Calculated properties

At the OFR2 level, Nb2GaSb3 in P-4m2 shows a volume of 20.1 Å³/atom.